Computed values

* 4H-SiC (P63mc) doped with 3.8×10²⁰ cm⁻³ P (0.781% of the Si sublattice), ordered array of neutral impurities on quasi-cubic (k) sites, 4 nearest-neighbor C, pure host's r2SCAN lattice, local symmetry 3m, spin-orbit coupling neglected: LAK on r2SCAN geometries (remark: the same calculation in HSE06 missed its lab check; another form is close in energy, and other methods may prefer it) optical effective mass of the undoped host in the rigid-band approximation at the same electron concentration 0.422 m_0, unscreened intraband plasma energy ħω_p of the dopant-free host with the Fermi level rigidly shifted to the same electron density 1.11 eV
* amorphous InGaZnO₄ with a low mass density of 5.24 g cm⁻³, metal with a share of the trapped electrons at an O vacancy holding one H (charge -1; with two electrons trapped on metals): r2SCAN ΔSCF (remark: not checked against measurements; a learned potential made the glass; some sites may ionize in a larger cell; some sites include a lasting rearrangement of the glass; most sites are probably less stable than at charge +1) 1σ scatter in ΔEB(In 3d) over 23 sites where the atom is In 0.39 eV
* gaseous trimethyl(trimethylphosphine)gold (AuMe3(PMe3)), Au atom (bonded to 3 C and P), isolated molecular species: r2SCAN on r2SCAN+rVV10 geometries Bader effective charge of gold in the ground state 0.26 e, Bader charge on Au in the core-hole state, including the charge of the hole 0.50 e
* Co(acac)3 adsorbed on α-cristobalite SiO2(101) with 4.9 single silanols per nm², intact molecule, surface coverage 0.61 nm^-2: RPBE-D3//r2SCAN+rVV10 (remark: the same calculation in r2SCAN+rVV10 missed its lab check) adsorption energy, defined as E(adsorbate/surface) − E(surface) − E(free adsorbate) -1.18 eV
* CH₃Cl on Al/Ni-terminated NiAl(110): detailed balance with unit sticking on optB88-vdW//rev-vdW-DF2 (remark: the same calculation in rev-vdW-DF2 missed its lab check on binding energies) log10(k_des/s⁻¹) at 200 °C 11.1, log10(k_des/s⁻¹) at 300 °C 11.6, log10(k_des/s⁻¹) at 400 °C 11.9
* amorphous In-Zn-O with In:Zn = 2:1, O atom (bonded to 2 In and 2 Zn at 2.07 to 2.11 Å), defect-free, melt-quenched sample 2: HSE06 on r2SCAN geometries (remark: such values missed their lab check; a learned potential made the glass; the sign means little, as η is near 1) nuclear quadrupole coupling constant C_Q of ¹⁷O -3.31 MHz
* clean Si(001)-2×1 at an in-plane strain of −1.5%, reaction Si2H6(g) → Si2H5* + H* (dissociative adsorption) at the two atoms of one dimer (bare Si and bare Si), surface cell area 2.29 nm²: transition-state theory on rev-vdW-DF2//r2SCAN+rVV10 (remark: r2SCAN+rVV10 missed its lab check on barriers) log k (base 10, s⁻¹) referenced to the adsorbed state, T = 800 °C 10.3, log k (base 10, s⁻¹) referenced to the adsorbed state, T = 1000 °C 10.5
* surface reaction TiCl₄(ads) + SiH₃(ads) → TiCl₃(ads) + SiH₃Cl(ads) on Si-terminated C54 TiSi₂(111): harmonic transition-state theory on rev-vdW-DF2 (remark: this method missed its lab check on barriers; further bonds break past the saddle) base-10 logarithm of the per-site forward rate constant in s⁻¹ at 200 °C and unit coverages 7.9, base-10 logarithm of the per-site forward rate constant in s⁻¹ at 300 °C and unit coverages 8.6, base-10 logarithm of the per-site forward rate constant in s⁻¹ at 400 °C and unit coverages 9.1
* adsorbate-free Ru (0001) facet, C atom (in C2H6N; bonded to 3 H and N; one of 2 alike) of the adsorbed product of the step SiMe3* → SiMe2* + Me* (earlier: SiMe3(NMe2) dissociates at its bond to NMe2), adsorption density 0.99 nm⁻²: RPBE ΔSCF on r2SCAN+rVV10 geometries (remark: its lab check passed, but had no case like this; the product may have lower forms) C 1s BE (vs. EF, one-point calibration to experiment) 285.22 eV
* Ti-site-substituted CaTiO₃ in the perovskite structure (3 Hf per 8 f.u.), space group P1, single quasi-random configuration, relaxed stress-free cell: r2SCAN+rVV10 (remark: not checked against measurements) largest deviation of O from its ideal lattice site 0.67 Å
* gallium-doped tetragonal Hf₀.₅Zr₀.₅O₂ (space group P42/nmc) with Ga on 6.25% of its cation sites and compensating vacancies on 1.56% of its O sites, coherent with the (001) plane of the polar phase at -3% biaxial strain, in its own most stable orientation, one SQS supercell (Hf₁₅Zr₁₅Ga₂O₆₃): r2SCAN+rVV10 (remark: not checked against measurements) one third of the trace of the optical dielectric tensor 4.85
* SiH₃Cl/a-HfO₂ with 6.7 surface OH groups per nm², intact molecule, surface coverage 0.84 nm^-2: r2SCAN+rVV10 (remark: one small patch, and a learned potential made the glass; at best metastable, as a reacted form is lower in r2SCAN+rVV10) net QTAIM charge of the adsorbate 0.04 e, VL shift upon adsorption 0.93 eV
* monoclinic ordered Hf₀.₅Zr₀.₅O₂ (Pc), N interstitial (Nᵢ), polar orthorhombic phase, Hf and Zr in alternate (001) planes, charge -2, spin 1/2, about C1 symmetry, nucleus: Zr with 1 N at 2.11 Å and 7 O at 2.14 to 2.61 Å, 2.11 Å from the atom with the most spin: r2SCAN on HSE06 geometries (remark: this charge is never the stable one; the isotropic part is numerically unsure by about 3 MHz; the isotropic part lacks core polarization; in a test radical the isotropic part was over 25% off the all-electron value) isotropic component of the ⁹¹Zr hyperfine tensor 13.3 MHz
* amorphous multicomponent oxide with In, Ga and Zn cations in a mole ratio of 2:3:1, O atom (bonded to 1 In, 2 Ga and 1 Zn; to 1 In, 1 Ga and 1 Zn without the defect; 3.50 Å from the defect) at an O vacancy holding one H (charge +1; as H on metal; the missing O was bonded to 1 In, 2 Ga and 1 Zn; nearest metals Ga at 2.0 Å, Ga at 2.2 Å, Zn at 2.2 Å, In at 2.6 Å and Ga at 2.9 Å): DFT-r2SCAN (remark: such values missed their lab check; a learned potential made the glass; includes a lasting rearrangement of the glass; the sign means little, as η is near 1) nuclear quadrupole coupling constant C_Q of ¹⁷O -2.68 MHz, ηQ 0.97
* InP (F-43m) with C on 3.12% of the In sites (6.1×10²⁰ cm⁻³), periodic array of neutral dopants, at the undoped r2SCAN+rVV10 lattice, site symmetry 3m, no spin-orbit coupling: DFT-r2SCAN (remark: not checked against measurements; another form is close in energy, and other methods may prefer it) carbon character of the conduction band edge 2.9 %, minority-spin CBM minus majority-spin CBM 0.049 eV
* amorphous multicomponent oxide with In, Ga and Zn cations in a mole ratio of 3:1:1, O atom (bonded to 2 In and 1 Ga at 1.81 to 2.18 Å), defect-free, melt-quenched sample 1: HSE06 on r2SCAN geometries (remark: such values missed their lab check; a learned potential made the glass) nuclear quadrupole coupling constant C_Q of ¹⁷O 4.50 MHz
* SiO₂ layer on the (110) surface of silicon, O atom (bonded to 2 Si at 1.64 to 1.67 Å with an angle of 120°; 1.5 Å from the defect's centre; 0.2 Å into the Si from the interface) at a Si vacancy (charge -1; spin moment 1 μB; 1.0 Å into the Si from the interface) in a stack: PBEsol ΔSCF on HSE06 geometries (remark: atoms' shifts narrowly missed their lab check; one small model of the interface; includes this model's interface dipole) O 1s core-level shift in the initial-state approximation, relative to the average for atoms inside the amorphous SiO₂ in the absence of the defect -0.18 eV, O 1s binding energy shift arising from final-state effects, relative to the average line inside the amorphous SiO₂ in the absence of the defect -1.16 eV
* amorphous In₂O₃ (a-In₂O₃), In atom (bonded to 5 O at 2.03 to 2.20 Å), defect-free, melt-quenched sample 4: HSE06 on r2SCAN geometries (remark: such values missed their lab check, which had only other elements; a learned potential made the glass) ¹¹⁵In NQCC (C_Q) 161 MHz
* the gas-phase reaction Hf(CH3O)3Cp + Si(NH2)4 → Hf(CH3O)2(NH2)Cp + Si(NH2)3(OCH3), second reactant: a molecular model of an amino group; surface modeled: silicon nitride: r2SCAN-D4//ωB97X-D3(BJ) (remark: not checked against measurements) enthalpy change from reactants to products at 298 K 24.0 kJ/mol
* tetragonal ZrO₂ (P42/nmc) with cation sites 3.12% occupied by Ge and O sites 3.12% vacant, uncompensated, zero pressure, one Zr₃₁GeO₆₂ SQS: DFT-r2SCAN (remark: not checked against measurements) computed band-gap energy (counting any defect levels) 1.54 eV
* Σ59 (7-13)[11-2] symmetric tilt grain boundary in rock-salt MgO: DFT-PBEsol (remark: not checked against measurements) separation work 1.63 J/m^2
* cubic ZrN (zirconium nitride) (Fm3̄m), free-standing [110] NW (diameter 0.61 nm), 8-atom Zr₄N₄ repeat unit, axial transport at 300 K: DFT-r2SCAN (remark: not checked against measurements; magnetic here, unlike the bulk, perhaps spuriously; very sensitive to the Fermi level) ballistic conductance 1.21 G₀, specific ballistic conductance Gb/A 0.317 ×10¹⁵ S/m², conductance per unit cross section relative to bulk in the ballistic limit 0.281, conductivity ratio σ/σ_bulk assuming equal, constant relaxation times 0.0911, relative contribution of the higher-conductance spin channel to the ballistic conductance 50 %
* pair of neutral Cd and Sn atoms in vacuum, lowest state identified, atoms colliding head-on, vs. initial relative kinetic energy: scalar-relativistic r2SCAN (remark: not checked against measurements) minimum internuclear distance at a collision energy of 1 eV 2.162 Å, minimum internuclear distance at a collision energy of 3 eV 2.005 Å, minimum internuclear distance at a collision energy of 10 eV 1.763 Å, minimum internuclear distance at a collision energy of 30 eV 1.512 Å, minimum internuclear distance at a collision energy of 100 eV 1.235 Å, minimum internuclear distance at a collision energy of 300 eV 0.980 Å
* gas-phase dissociative electron attachment e⁻ + SbCl2(OMe) → SbCl2⁻ + OCH3: PBE0-D3(BJ)//ωB97X-D3(BJ) (remark: not checked against measurements; a ground state's spin is unsure) thermodynamic threshold (T = 0 K) 1.14 eV
* a free-standing (110) film of 4 cation layers cut from rutile (P42/mnm) TiO2, 2×1 cell, with 2 NH3 taken up on each face per 38 Å² cell: LDA on r2SCAN+rVV10 geometries (remark: not checked against measurements; sensitive to the arrangement of H) magnitude of the vacuum-level step across the film 0.00 eV
* β-ZrF₄ (100) surface, reaction Zr(NH3)* + 4 F* → Zr vacancy + ZrF4(NH3)(g) at a top Zr atom (originally bonded to 6 F), surface unit cell of 1.54 nm²: ωB97M-V//r2SCAN+rVV10 (remark: not checked against measurements) energy required for desorption of the etch product 4.03 eV
* hydrogenated amorphous silicon carbon nitride (SiCN:H) with 39 at.% H (model composition Si₃₆N₂₂C₂₈H₅₄), reaction Si-N + HF → Si-F + H-N of one molecule with one Si-N bond, for the bond with the lowest-energy transition state found: rev-vdW-DF2 on r2SCAN+rVV10 geometries (remark: barely checked against measurements; the glass is a bond-switching model; probably about 0.2 eV too low, to judge by coupled cluster on molecules; the molecule may have easier ways to react) activation energy relative to the molecule's lowest-energy state next to the bond 0.36 eV
* atomic fluorine overlayer on the molybdenum/nitrogen-terminated (001) facet of beta-phase Mo₂N, 1.08 nm² surface supercell: rev-vdW-DF2 (remark: the surface itself rearranges) Φ at 16.7 adsorbates per nm² 7.29 eV, average net Bader charge on each adsorbate at 16.7 nm^-2 -0.58 e
* H₂ on Mo(110) with 7.1 preadsorbed F atoms per nm², 1.12 nm² surface supercell: RPBE//rev-vdW-DF2 (remark: the same calculation in rev-vdW-DF2 missed its lab check on clean surfaces; the layer rearranges into a higher form than its reference, and a lower one may exist) energy of adsorption (negative = exothermic) 0.15 eV
* amorphous In-Zn-O with In:Zn = 1:5, O vacancy (charge +1; the missing O was bonded to 1 In and 3 Zn; nearest metals Zn at 1.7 Å, Zn at 2.3 Å, Zn at 2.4 Å, In at 2.6 Å and Zn at 3.3 Å): HSE06 on r2SCAN geometries (remark: not checked against measurements; a learned potential made the glass; this form is never the stable one in HSE06) standard deviation σ of the entire In, Ga and H hyperfine pattern in ESR 10.9 mT, rms width of the whole ESR spectrum from In, Ga and H hyperfine coupling with the dominant nucleus omitted 5.8 mT, spin delocalization (participation ratio, fraction of the ~150-atom cell) 0.049
* hydroxylated m-ZrO₂(1̄11) slab carrying 4.5 bridging OH per nm², reaction Zr(NMe2)4 → Zr(NMe2)3* + NMe2* (Zr(NMe2)4 = tetrakis(dimethylamido)zirconium) at a full inhibitor layer of acetic acid (bound by AcOH + OH* → C2H3O2* + H2O; 4.5 per nm²), less one molecule per cell,, 1.33 nm² surface unit cell: ωB97M-V//r2SCAN+rVV10 (remark: not checked against measurements; in the adsorbed product the ligand only bridges to the surface) reaction energy from the separated reactants to the adsorbed products -0.63 eV
* cubic CoSi₂ (cobalt disilicide) (Fm3̄m), W at the Co position (W_{Co}): PBEsol on r2SCAN geometries (remark: not checked against measurements) dissolution energy of W with elemental bulk W and Co as reference states 3.48 eV